First-principles data

formula	case	theory	remark	result
amorphous oxide of In and Zn in the atomic ratio 1:5	O atom (bonded to 1 In and 3 Zn; 3.21 Å from the defect) at an O vacancy (charge +2; the missing O was bonded to 2 In and 2 Zn; nearest metals Zn at 2.0 Å, In at 2.4 Å, Zn at 2.6 Å, In at 2.9 Å and Zn at 3.3 Å)	HSE06 on r²SCAN geometries	such values missed their lab check; a learned potential made the glass	¹⁷O quadrupolar coupling constant C_Q 2.31 MHz
amorphous Ga-Zn oxide (Ga:Zn = 5:1)	O atom (bonded to 4 Ga; 3.14 Å from the defect) at an O vacancy (charge 0; the missing O was bonded to 3 Ga; nearest metals Ga at 1.5 Å, Ga at 1.7 Å, Ga at 2.9 Å, Ga at 3.0 Å and Zn at 3.5 Å)	r2SCAN	such values missed their lab check; a learned potential made the glass	¹⁷O quadrupolar coupling constant C_Q 2.40 MHz; η (EFG) 0.52
amorphous oxide of Ga and Zn in the atomic ratio 1:5	O atom (of a hydroxyl; neighbours Zn at 2.01 Å (which has 4 O), Zn at 2.05 Å (4 O), Zn at 2.16 Å (4 O); H at 1.002 Å; 1.0 Å from the defect) at interstitial H (charge +1; as a hydroxyl; nearest metals Zn at 2.3 Å, Zn at 2.3 Å, Zn at 2.4 Å, Zn at 2.6 Å and Zn at 2.9 Å)	HSE06 on r²SCAN geometries	such values missed their lab check; a learned potential made the glass	¹⁷O quadrupolar coupling constant C_Q -3.98 MHz; η (EFG) 0.37
amorphous oxide of In and Ga in the atomic ratio 1:2	O atom (bonded to 2 In and 2 Ga at 1.86 to 2.32 Å), pristine structure from quench run 5	r2SCAN	such values missed their lab check; a learned potential made the glass	¹⁷O quadrupolar coupling constant C_Q 2.07 MHz; η (EFG) 0.30
amorphous oxide of Ga and Zn in the atomic ratio 1:1	O atom (bonded to 2 Ga and 1 Zn; 3.02 Å from the defect) at an O vacancy holding one H (charge +1; as H on metal; the missing O was bonded to 2 Ga and 1 Zn; nearest metals Ga at 1.8 Å, Zn at 2.1 Å, Ga at 2.8 Å, Zn at 2.9 Å and Ga at 3.2 Å)	HSE06 on r²SCAN geometries	such values missed their lab check; a learned potential made the glass	¹⁷O quadrupolar coupling constant C_Q 5.95 MHz
non-crystalline In–Ga–Zn oxide with [In]:[Ga]:[Zn] = 1:4:1	O atom (bonded to 3 Ga at 1.88 to 2.00 Å), pristine structure from quench run 3	r2SCAN	such values missed their lab check; a learned potential made the glass	¹⁷O quadrupolar coupling constant C_Q 4.34 MHz; η (EFG) 0.65
amorphous oxide of In and Ga in the atomic ratio 1:5	O atom (bonded to 3 Ga at 1.81 to 1.94 Å) (the higher in coupling of 2 such), pristine structure from quench run 3	HSE06 on r²SCAN geometries	such values missed their lab check; a learned potential made the glass	¹⁷O quadrupolar coupling constant C_Q 6.55 MHz
non-crystalline In–Ga–Zn oxide with [In]:[Ga]:[Zn] = 2:1:2	O atom (bonded to 2 Ga and 1 Zn at 1.81 to 1.98 Å), pristine structure from quench run 5	HSE06 on r²SCAN geometries	such values missed their lab check; a learned potential made the glass; the sign means little, as η is near 1	¹⁷O quadrupolar coupling constant C_Q -4.66 MHz
non-crystalline In–Ga–Zn oxide with [In]:[Ga]:[Zn] = 2:3:1	O atom (bonded to 3 In and 1 Zn; to 3 In without the defect; 3.33 Å from the defect) at interstitial H (charge -1; as H on metal; nearest metals Zn at 1.6 Å, Ga at 1.7 Å, Ga at 3.2 Å, Ga at 3.5 Å and Zn at 3.6 Å)	LAK on r²SCAN geometries	such values missed their lab check; a learned potential made the glass; usually not the lowest form at this charge	¹⁷O quadrupolar coupling constant C_Q 1.36 MHz
non-crystalline In–Ga–Zn oxide with [In]:[Ga]:[Zn] = 1:2:1	O atom (bonded to 1 In and 2 Ga; to 1 In, 2 Ga and 1 Zn without the defect; 2.65 Å from the defect) at interstitial H (charge -1; as a hydroxyl; nearest metals Zn at 2.5 Å, Zn at 2.5 Å, Ga at 2.6 Å, Ga at 2.6 Å and Ga at 2.9 Å)	r2SCAN	such values missed their lab check; a learned potential made the glass; metals trap two of the electrons, and in HSE06 such forms are almost never as stable as charge +1; includes a lasting rearrangement of the glass	¹⁷O quadrupolar coupling constant C_Q -5.07 MHz; η (EFG) 0.71
amorphous oxide of In and Zn in the atomic ratio 5:1	O atom (bonded to 3 In; to 4 In without the defect; 2.67 Å from the defect) at interstitial H (charge -1; as H on metal; nearest metals In at 1.8 Å, In at 1.9 Å, In at 3.0 Å, In at 3.5 Å and Zn at 3.6 Å)	HSE06 on r²SCAN geometries	such values missed their lab check; a learned potential made the glass; usually not the lowest form at this charge	¹⁷O quadrupolar coupling constant C_Q 5.11 MHz
amorphous In-Ga-Zn oxide (In:Ga:Zn = 3:2:1)	O atom (bonded to 1 In and 2 Ga at 1.81 to 2.08 Å), defect-free, quenched sample 5	r2SCAN	such values missed their lab check; a learned potential made the glass	¹⁷O quadrupolar coupling constant C_Q 5.51 MHz; η (EFG) 0.24
amorphous oxide of In and Zn in the atomic ratio 1:3	O atom (neighbours Zn at 2.01 Å (which has 4 O), Zn at 2.04 Å (3 O), Zn at 2.05 Å (4 O), Zn at 2.10 Å (4 O), Zn at 2.44 Å (5 O); 3.21 Å from the defect) at an O vacancy with one H 2.2 Å away (charge -1; as H on metal; the missing O was bonded to 1 In and 3 Zn; the metals nearest to the vacant site are Zn at 1.6 Å, In at 1.9 Å, Zn at 2.1 Å, Zn at 2.2 Å and Zn at 3.2 Å)	LAK on r²SCAN geometries	such values missed their lab check; a learned potential made the glass; the structure isn't a minimum in HSE06; it may ionize in a larger cell; metals trap two of the electrons, and in HSE06 such forms are almost never as stable as charge +1	¹⁷O quadrupolar coupling constant C_Q -3.85 MHz; η (EFG) 0.76
amorphous In-Ga-Zn oxide (In:Ga:Zn = 3:1:1)	O atom (bonded to 2 In and 1 Ga; 2.53 Å from the defect) at an O vacancy holding one H (charge +1; as H on metal; the missing O was bonded to 2 In and 1 Ga; nearest metals Ga at 1.8 Å, In at 2.1 Å, In at 2.6 Å, In at 3.2 Å and In at 3.7 Å)	r2SCAN	such values missed their lab check; a learned potential made the glass	¹⁷O quadrupolar coupling constant C_Q 4.42 MHz; η (EFG) 0.23
amorphous oxide of In and Ga in the atomic ratio 2:1	O atom (bonded to 3 Ga; 3.58 Å from the defect) at interstitial H (charge -1; as a hydroxyl; nearest metals Ga at 2.3 Å, In at 2.4 Å, In at 2.5 Å, In at 2.7 Å and In at 2.8 Å)	LAK on r²SCAN geometries	such values missed their lab check; a learned potential made the glass; it may ionize in a larger cell; metals trap two of the electrons, and in HSE06 such forms are almost never as stable as charge +1	¹⁷O quadrupolar coupling constant C_Q 5.68 MHz
non-crystalline In–Ga–Zn oxide with [In]:[Ga]:[Zn] = 5:1:6	O atom (bonded to 4 In; 3.17 Å from the defect) at an O vacancy (charge 0; the missing O was bonded to 2 In and 2 Zn; nearest metals In at 1.7 Å, Zn at 1.7 Å, In at 2.4 Å, Zn at 2.7 Å and Zn at 3.1 Å)	LAK on r²SCAN geometries	such values missed their lab check; a learned potential made the glass	¹⁷O quadrupolar coupling constant C_Q -3.09 MHz
non-crystalline In–Ga–Zn oxide with [In]:[Ga]:[Zn] = 5:1:3	O atom (bonded to 2 In, 1 Ga and 1 Zn; 3.35 Å from the defect) at interstitial H (charge -1; as H on metal; nearest metals Zn at 1.7 Å, In at 1.9 Å, Zn at 2.6 Å, In at 3.2 Å and In at 3.3 Å)	HSE06 on r²SCAN geometries	such values missed their lab check; a learned potential made the glass; usually not the lowest form at this charge; includes a lasting rearrangement of the glass	¹⁷O quadrupolar coupling constant C_Q 3.66 MHz
amorphous oxide of Ga and Zn in the atomic ratio 1:2	O atom (bonded to 1 Ga and 3 Zn; 3.20 Å from the defect) at interstitial H (charge +1; as a hydroxyl; nearest metals Ga at 2.5 Å, Zn at 2.6 Å, Zn at 2.7 Å, Ga at 2.8 Å and Zn at 3.0 Å)	HSE06 on r²SCAN geometries	such values missed their lab check; a learned potential made the glass; includes a lasting rearrangement of the glass	¹⁷O quadrupolar coupling constant C_Q -2.71 MHz
Ga$_{2}$O$_{3}$ in the amorphous phase	O atom (bonded to 3 Ga; 3.09 Å from the defect) (the lower in coupling of 2 such) at interstitial H (charge -1; as a hydroxyl; nearest metals Ga at 2.4 Å, Ga at 2.5 Å, Ga at 2.7 Å, Ga at 2.9 Å and Ga at 3.2 Å)	r2SCAN	such values missed their lab check; a learned potential made the glass; metals trap two of the electrons; includes a lasting rearrangement of the glass	¹⁷O quadrupolar coupling constant C_Q 5.47 MHz; η (EFG) 0.49
non-crystalline In–Ga–Zn oxide with [In]:[Ga]:[Zn] = 1:1:4	O atom (bonded to 1 Ga and 3 Zn at 1.82 to 2.08 Å), pristine structure from quench run 5	HSE06 on r²SCAN geometries	such values missed their lab check; a learned potential made the glass	¹⁷O quadrupolar coupling constant C_Q -2.63 MHz
amorphous oxide of Ga and Zn in the atomic ratio 2:1	O atom (bonded to 1 Ga and 2 Zn; 3.23 Å from the defect) at an O vacancy (charge +2; the missing O was bonded to 3 Ga; nearest metals Ga at 1.7 Å, Ga at 1.9 Å, Ga at 2.5 Å, Ga at 3.3 Å and Zn at 3.3 Å)	HSE06 on r²SCAN geometries	such values missed their lab check; a learned potential made the glass; includes a lasting rearrangement of the glass; the sign means little, as η is near 1	¹⁷O quadrupolar coupling constant C_Q -3.34 MHz
amorphous oxide of In and Zn in the atomic ratio 2:1	O atom (bonded to 2 In and 2 Zn; 2.80 Å from the defect) at an O vacancy holding one H (charge -1; as H on metal; the missing O was bonded to 2 In and 2 Zn; nearest metals Zn at 1.8 Å, In at 1.8 Å, Zn at 2.3 Å, In at 2.3 Å and Zn at 3.3 Å)	LAK on r²SCAN geometries	such values missed their lab check; a learned potential made the glass; the structure isn't a minimum in HSE06; it may ionize in a larger cell; metals trap two of the electrons, and in HSE06 such forms are almost never as stable as charge +1	¹⁷O quadrupolar coupling constant C_Q -1.58 MHz
In$_{2}$O$_{3}$ in the amorphous phase	O atom (bonded to 3 In; to 4 In without the defect; 3.65 Å from the defect) at an O vacancy (charge 0; the missing O was bonded to 4 In; nearest metals In at 2.0 Å, In at 2.1 Å, In at 2.3 Å, In at 2.8 Å and In at 3.4 Å)	HSE06 on r²SCAN geometries	such values missed their lab check; a learned potential made the glass; the structure isn't a minimum in HSE06; it may ionize in a larger cell	¹⁷O quadrupolar coupling constant C_Q 5.65 MHz
amorphous In-Ga-Zn oxide (In:Ga:Zn = 3:1:2)	O atom (bonded to 1 In and 2 Zn; 3.50 Å from the defect) at an O vacancy (charge 0; the missing O was bonded to 3 In and 1 Ga; nearest metals In at 1.9 Å, In at 2.1 Å, In at 2.3 Å, Ga at 2.9 Å and Zn at 3.3 Å)	HSE06 on r²SCAN geometries	such values missed their lab check; a learned potential made the glass	¹⁷O quadrupolar coupling constant C_Q 4.53 MHz
non-crystalline In–Ga–Zn oxide with [In]:[Ga]:[Zn] = 1:3:6	O atom (bonded to 2 Ga and 1 Zn at 1.82 to 1.89 Å), pristine structure from quench run 6	HSE06 on r²SCAN geometries	such values missed their lab check; a learned potential made the glass	¹⁷O quadrupolar coupling constant C_Q 4.76 MHz
non-crystalline In–Ga–Zn oxide with [In]:[Ga]:[Zn] = 2:1:3	O atom (bonded to 2 Ga and 1 Zn; 3.35 Å from the defect) at an O vacancy (charge 0; the missing O was bonded to 2 In, 1 Ga and 1 Zn; nearest metals In at 1.7 Å, Zn at 1.9 Å, Ga at 2.1 Å, In at 2.7 Å and Zn at 3.7 Å)	HSE06 on r²SCAN geometries	such values missed their lab check; a learned potential made the glass	¹⁷O quadrupolar coupling constant C_Q 6.08 MHz